Simulation summary

| Crystal | Symmetry | Functional | Result |
|---|---|---|---|
| Sc$_2$HfB$_6$ | P6/mmm, no. 191 | r2SCAN meta-GGA | lattice constant a 5.438 Å; lattice constant c 3.505 Å |
| VPt$_8$ | I4/mmm, no. 139 | MEAM (force field) | shear modulus (Hill average) 82.24 GPa; Young's modulus (Hill average) 225.0 GPa; elastic constant C11 406.9 GPa; elastic constant C12 219.5 GPa; elastic constant C13 237.7 GPa; elastic constant C33 358.1 GPa |